Calculations on tellurium-doped tetragonal-phase ZrO2 (P42/nmc), doping level 6.25% of cation sites (σ = 0, single SQS configuration, Zr30Te2O64) with r²SCAN+rVV10 yield a ⟨Z*⟩ of Te of 5.50 e, a ⟨Z*⟩ of Zr of 5.47 e and a ⟨Z*⟩ of O of -2.73 e.